First-principles data

crystal, space group, system, method, remark, result
SnPtS3Se, -, "free-standing 2D crystal, +3% uniaxial strain along a shortest lattice vector", PBE, -, "E_strained − E_unstrained 7.558 meV/atom; σ2D (uniaxial, tensile positive) 2.083 N/m"
ScPb2TaO6, Amm2, "+2% biaxial strain in the (001) plane, other dimensions held", PBE, -, E_strained − E_unstrained 9.450 meV/atom; mean in-plane stress σ∥ (positive = tensile) 5.048 GPa
CdHgSeTe, P3m1, -0.5% uniaxial strain along [0001], PET-OMAD-S (machine-learned potential), -, "E_strained − E_unstrained 0.150 meV/atom; uniaxial stress (+ tensile, − compressive) -0.292 GPa"
HfTiZr2O8, P-42m, -1% uniaxial strain along [001], PET-OMAD-S (machine-learned potential), -, "E_strained − E_unstrained 0.992 meV/atom; uniaxial stress (+ tensile, − compressive) -3.038 GPa"
NaNiSe2, C2/c, +2% biaxial strain in the (001) plane, PET-OMat-S (machine-learned potential), doubtful: it relaxed to a cell whose proportions differ from the given one's by over 8%, E_strained − E_unstrained 3.364 meV/atom; mean in-plane stress σ∥ (positive = tensile) 1.177 GPa
MgAl2O4, R3m, -1.5% biaxial strain in the (0001) plane, rigid-ion Morse (force field), -, E_strained − E_unstrained 5.754 meV/atom; mean in-plane stress σ∥ (positive = tensile) -6.760 GPa
Ga2TeSe, P-6m2, -0.8% uniaxial strain along [11-20], PBE+D3(BJ), -, "E_strained − E_unstrained 0.471 meV/atom; uniaxial stress (+ tensile, − compressive) -0.610 GPa"
rhombohedral BaTiO3, R3m, -0.8% biaxial strain in the (10-10) plane, WC, -, E_strained − E_unstrained 1.143 meV/atom; mean in-plane stress σ∥ (positive = tensile) -2.028 GPa
pyrite-type CdSe2, -, "+2% biaxial strain in the (001) plane, other dimensions held", PET-OMat-S (machine-learned potential), -, E_strained − E_unstrained 5.925 meV/atom; mean in-plane stress σ∥ (positive = tensile) 1.735 GPa
Al2TaNbO8, Cm, +1.5% biaxial strain in the (001) plane, WC, -, E_strained − E_unstrained 6.285 meV/atom; mean in-plane stress σ∥ (positive = tensile) 5.509 GPa
Ge7Sn, P3m1, +1% biaxial strain in the (0001) plane, LDA, -, E_strained − E_unstrained 2.077 meV/atom; mean in-plane stress σ∥ (positive = tensile) 1.409 GPa
L12 Fe3Ni, -, -2.4% biaxial strain in the (111) plane, EAM (force field), -, E_strained − E_unstrained 23.07 meV/atom; mean in-plane stress σ∥ (positive = tensile) -16.28 GPa
CdSnSiGeO7, P1, +1% biaxial strain in the (001) plane, PBE, -, E_strained − E_unstrained 1.444 meV/atom; mean in-plane stress σ∥ (positive = tensile) 1.953 GPa
NbMoSe3S, P3m1, +1.5% biaxial strain in the (0001) plane, r2SCAN+rVV10, doubtful: it includes the strain energy of another functional's geometry, E_strained − E_unstrained -4.370 meV/atom
LaYAl2O6, I-42m, -1.2% uniaxial strain along [110], SevenNet-0 (machine-learned potential), -, "E_strained − E_unstrained 1.097 meV/atom; uniaxial stress (+ tensile, − compressive) -2.756 GPa"
BaPbZr2O6, P4/mmm, +0.8% uniaxial strain along [001], PET-OMAD-S (machine-learned potential), -, "E_strained − E_unstrained 0.754 meV/atom; uniaxial stress (+ tensile, − compressive) 2.090 GPa"
HfTi3Si4, Pmmm, +0.5% biaxial strain in the (010) plane, PBEsol, doubtful, E_strained − E_unstrained 0.581 meV/atom
MnFe2, P-3m1, +1.5% biaxial strain in the (10-10) plane, SevenNet-0 (machine-learned potential), -, E_strained − E_unstrained 2.153 meV/atom; mean in-plane stress σ∥ (positive = tensile) 2.214 GPa
HfZrO4, Pc, +2.25% biaxial strain in the (010) plane, MACE-MPA-0 (machine-learned potential), -, E_strained − E_unstrained 15.86 meV/atom; mean in-plane stress σ∥ (positive = tensile) 9.659 GPa
rocksalt ZnO, Fm-3m, -1.6% biaxial strain in the (001) plane, rigid-ion Morse (force field), -, E_strained − E_unstrained 5.605 meV/atom; mean in-plane stress σ∥ (positive = tensile) -6.489 GPa
CdSnF6, R-3, +1.5% biaxial strain in the (0001) plane, LDA, doubtful: it relaxed to a cell whose proportions differ from the given one's by over 8%, E_strained − E_unstrained 0.687 meV/atom; mean in-plane stress σ∥ (positive = tensile) 0.561 GPa
Al2SnO5, P-1, +0.8% biaxial strain in the (001) plane, PBE, -, E_strained − E_unstrained 0.841 meV/atom; mean in-plane stress σ∥ (positive = tensile) 1.695 GPa
SrCaCd4Sb4, P-3m1, -1% biaxial strain in the (0001) plane, PBEsol, -, E_strained − E_unstrained 1.893 meV/atom; mean in-plane stress σ∥ (positive = tensile) -0.970 GPa
Mg4ZrTiO8, C2/m, +3% uniaxial strain along [001], PBEsol, -, "E_strained − E_unstrained 7.438 meV/atom; uniaxial stress (+ tensile, − compressive) 7.138 GPa"